| crystal | space group | system | method | remark | result |
|---|---|---|---|---|---|
| zincblende zinc monoselenide | - | O interstitial | HSE06 hybrid DFT | a lower state may be missing; the host's gap may be too narrow; this method missed its lab check | (+/0) thermodynamic transition level above the valence band edge 0.14 eV; (+/0) thermodynamic transition level below the conduction band edge 2.29 eV |
| sliding parallel MoSi2N4 bilayer, from AbBcBbA BcCaCcB to AbBcBbA CaAbAaC stacking | - | 8 GPa out-of-plane compression, bottom-to-top site notation, anions capitalized | optB86b-vdW | not checked against measurements; this method probably binds layers somewhat too strongly | barrier to relative in-plane translation of the layers 38.26 meV per unit cell; interlayer slip barrier per unit interface area 5.243 meV/Å^2 |
| gas-phase ligand exchange Co(tmeda)Cl2 + Al(C2H5)3 → Co(tmeda)(C2H5)Cl + Al(C2H5)2Cl | - | tmeda: tetramethylethylenediamine | collision-limit rate theory on r²SCAN-D4//ωB97X-D3(BJ) | not checked against measurements; no saddle was found, and the real rate may be far lower; a second search found a slower path, over a saddle | upper limit to log₁₀ k at 100 °C (high-pressure limit, k in cm³ molecule⁻¹ s⁻¹) -11.7; upper limit to log₁₀ k at 200 °C (high-pressure limit, k in cm³ molecule⁻¹ s⁻¹) -11.1; upper limit to log₁₀ k at 300 °C (high-pressure limit, k in cm³ molecule⁻¹ s⁻¹) -10.7; upper limit to log₁₀ k at 400 °C (high-pressure limit, k in cm³ molecule⁻¹ s⁻¹) -10.5 |
| IrAl | No. 221 | vacancy-mediated migration of Sn, replacing aluminum, with an aluminum-site vacancy as its partner | PBEsol on r²SCAN geometries | the same calculation in r2SCAN missed its lab check; an upper bound | diffusion activation energy at constant vacancy concentration 1.78 eV |
| quartz-type germanium(IV) oxide | - | Cl–vacancy pair moving on the O sublattice, path: the lowest for long-range travel along one line, charge +3 | r2SCAN meta-GGA | the pair may not be bound; a rival form or path lies close; depends on the cell's size; not checked against measurements | migration barrier at a hydrostatic volumetric strain of -1.5% 2.260 eV; migration barrier at a hydrostatic volumetric strain of +1.5% 2.386 eV; E_m at -2% biaxial (001) in-plane strain 2.300 eV; E_m at +2% biaxial (001) in-plane strain 2.352 eV; lowest migration barrier over all orientations with uniaxial stress along [100] giving -1% strain 2.314 eV; lowest migration barrier over all orientations with uniaxial stress along [100] giving +1% strain 2.314 eV |
| single Sn adatom on the Mo(211) surface | - | - | r²SCAN+rVV10 | the slab's magnetism may be an artefact | d_min(adatom–Mo) at the lowest-energy adsorption site 2.80 Å; adatom z coordinate at its ground-state site, with the clean surface's topmost atom at z = 0 1.47 Å; Bader charge in the ground-state adsorption site -0.31 e; magnitude of the adatom's Hirshfeld magnetic moment (spin only) at the lowest-energy site 0.01 μ_B |
| H/Si0.5Ge0.5(100)-(2×1) at a coverage of one H on each dimer atom | - | etch step (*Ge)(*Si)(*SiH)GeH + HF(g) → (*Ge)(*SiH)GeHF + *SiH (HF breaking the Ge-Si back bond), reactive Ge (initial bond lengths to H, Si, Si, Ge of 1.54, 2.40, 2.46, 2.44 Å), scission of the 2.40 Å bond, 1.22 nm² supercell | transition-state theory on r²SCAN+rVV10 | this method missed its lab check on barriers; one random arrangement of the alloy | log10 of the elementary-step rate per free surface site in s⁻¹ from the gas at p = 1 Torr and T = 25 °C -22.8; log10 of the elementary-step rate per free surface site in s⁻¹ from the gas at p = 1 Torr and T = 250 °C -11.6; log10 of the elementary-step rate per free surface site in s⁻¹ from the gas at p = 1 Torr and T = 600 °C -5.6; log10 of the rate constant in s⁻¹ for passage from the adsorbed state through the TS at 25 °C -17.5; log10 of the rate constant in s⁻¹ for passage from the adsorbed state through the TS at 250 °C -4.9 |
| CHCNH2* → CHCNH* + H* on θ-CuAl2(101) (Al/Cu-terminated) | - | - | optB88-vdW//rev-vdW-DF2 | not checked against measurements | reaction energy with each species adsorbed separately 0.21 eV |
| ordered Hf0.5Zr0.5O2 | No. 7 | pair made of Y at the Zr position and Ga at the Hf position, polar orthorhombic phase, Hf and Zr in alternate (001) planes, charge -1, spin 1/2, about C1 symmetry, nucleus: Hf with 7 O at 2.03 to 2.29 Å, 2.29 Å from the atom with the most spin | HSE06 hybrid DFT | this charge is never the stable one | Voronoi spin population of the atom -0.013 electrons; PAW-sphere p spin population of the atom -0.001 electrons; d contribution to the site's PAW-sphere spin magnetisation -0.012 electrons |
| the reaction CH3OH* → CH3O* + H* on Ir(211) precovered with 9.1 CO per nm² | - | 1.09 nm² cell | harmonic transition-state theory on rev-vdW-DF2 | this method missed its lab check on clean surfaces' barriers; any barrier to entering the layer is left out | log10(reaction probability per collision from the gas) at 300 °C, site blocking by the layer ignored -4.3 |
| Ni(111) with 4.8 Cl per nm² on its terrace | - | etch step *NiCl + *Cl → NiCl2(g) (the Ni is an adatom, and takes Cl from the terrace), 0.83 nm² cell | r²SCAN+rVV10 | another form of the site takes a further ligand with no barrier; the open-shell product is less sure | ZPE correction to ΔE_r to the separated products -0.03 eV |
| amorphous multicomponent oxide with In, Ga and Zn cations in a mole ratio of 3:1:1 | - | O atom (bonded to 3 In; 3.86 Å from the defect) at interstitial H (charge +1; as a hydroxyl; nearest metals In at 2.5 Å, Ga at 2.6 Å, In at 2.7 Å, In at 2.7 Å and In at 2.7 Å) | r2SCAN meta-GGA | such values missed their lab check; a learned potential made the glass | ¹⁷O NMR quadrupolar coupling parameter C_Q 5.35 MHz; quadrupolar asymmetry parameter η_Q 0.36 |
| OH on Ru/Si-terminated RuSi(110) (CsCl type) with 12.3 Si/nm² precoverage | - | in-plane cell area 0.97 nm² | rev-vdW-DF2 | - | nearest surface Si distance from adsorbate O 1.85 Å; d(O–H) in the adsorbate 0.98 Å |
| cubic diamond (carbon) | - | pair made of a substitutional S impurity and a substitutional B impurity, charge 0, spin 1/2, about Cs symmetry, nucleus: B with 3 C at 1.55 to 1.56 Å and 1 S at 1.72 Å, part of the defect, 1.72 Å from the atom with the most spin | PBEsol on HSE06 geometries | - | isotropic ¹¹B hyperfine coupling constant -3.95 MHz; dipolar hyperfine coupling T of ¹¹B (A∥ = a_iso + 2T) 0.84 MHz; boron-11 quadrupole coupling constant (QCC) 1.91 MHz; Voronoi spin population of the atom 0.009 electrons |
| F-terminated monoclinic ZrO2(001) (7.5 bridging F/nm²) | - | Cl atom (bonded to Zr of the surface) of reacted SiMe3Cl (split into C3H9Si (on O) and Cl (on Zr)), coverage 0.93 × 10¹⁴ cm⁻² | r²SCAN ΔSCF on r²SCAN+rVV10 geometries | its lab check passed, but had no case like this; other products may be lower | BE(Cl 2p3/2) relative to E_vac of the surface prior to adsorption (single-line experimental calibration) 203.45 eV |
| 4H-carborundum | No. 186 | pair made of a native C interstitial and Ga at the Si position, 4H polytype, charge +1, on the Si site with 4 C at 1.89 to 1.90 Å and the C site with 4 Si at 1.89 Å, atom: Si with 4 C at 1.85 to 1.87 Å, 2.6 Å from the defect | HSE06 ΔSCF on r²SCAN geometries | such values missed their lab check; the frozen core may make Si's shifts 10 to 20% too large | Si 2p core-level shift relative to the same site in the perfect crystal 0.88 eV; Si 2p core-level shift with respect to the site-averaged pristine bulk value 0.90 eV |